Computed values

(100)-oriented tetragonal ZnHg₂Te₃ surface (#119), t_film = 11.2 Å / TM (remark: doubtful: it includes the strain energy of another functional's geometry) / surface energy σ: 0.23 J m⁻²
orthorhombic Cr₃Ti₂TaP₃ (#38) / DFT-HSE06 / calculated band-gap energy: 0.00 eV
monoclinic NiRb₄O₄ (#12), neutral Ni vacancy (V_Ni), supercell size: 36 atoms / DFT-HSE06 / electronic DOS in a window of about ±0.4 eV centered on the Fermi energy: 0.131 states/eV per atom / DOS spin polarization near EF: -88.70 % / net μ_spin per cell: 10 Bohr magnetons / maximum local spin moment: 1.161 Bohr magnetons
AgRhTi₄, film with its surfaces parallel to the (110) planes, ~8 Å thick, outermost Rh replaced by Ir / DFT-HSE06 (remark: doubtful) / E_vac − EF: 3.96 eV